Within r2SCAN, the (0001) Nb<sub>3</sub>RuS<sub>6</sub> surface [P6<sub>3</sub>22] (terminated by Ru over 3 S and, on the other side, terminated by 3 S over 3 Nb) is found to have an averaged surface energy E<sub>surf</sub> of 0.98 J/m2 and an average isotropic surface stress (positive = tensile) of -0.3 N/m.